O₉P₃Sb (312̄) surface (Cc, no. 9)
functional: r2SCAN
γ_surf: 0.67 J m⁻²

Fe₁₃Pb₂ (12̄1) surface (P1̄, no. 2)
functional: r2SCAN
γ_surf: 1.54 J m⁻²

K₂Pd₃S₄ (001) surface (Fddd, no. 70)
functional: r2SCAN+rVV10
γ_surf: 0.22 J m⁻²

BiInTe (101̄3) surface (P3̄m1, no. 164)
functional: r2SCAN
γ_surf: 0.41 J m⁻²

BNbTa (170) surface (Cmcm, no. 63)
functional: r2SCAN+rVV10
γ_surf: 3.49 J m⁻²

SrZn₅ (213̄2) surface (P6/mmm, no. 191)
functional: r2SCAN
γ_surf: 0.98 J m⁻²

O₁₂Ra₄TiZr₃ (101) surface (P4/mmm, no. 123)
functional: r2SCAN
γ_surf: 1.36 J m⁻²

Ti2NbO (Cmmm), (130) surface
functional: r2SCAN
γ_surf: 2.39 J m⁻²

PdSSe (001) surface (P2₁2₁2₁, no. 19)
functional: r2SCAN+rVV10
γ_surf: 0.24 J m⁻²

spinel O₄Rh₂Zn (111) surface
functional: r2SCAN+rVV10
remark: may be polar
γ_surf: 2.07 J m⁻²

Ca2Pt7HgP3 (I-4m2), (118) surface
functional: r2SCAN
γ_surf: 1.16 J m⁻²

GdPd2O4 (I41/a), (112) surface
functional: r2SCAN
γ_surf: 1.60 J m⁻²

TiW2Re (F-43m), (221) surface
functional: r2SCAN
γ_surf: 3.58 J m⁻²

Cu₃SiTe₄ (211) surface (I4̄2m, no. 121)
functional: r2SCAN
γ_surf: 0.43 J m⁻²

Hf4NiIr (I422), (312) surface
functional: r2SCAN
γ_surf: 2.05 J m⁻²

HfZr2Co9 (R-3m), (02-21) surface
functional: r2SCAN
γ_surf: 2.27 J m⁻²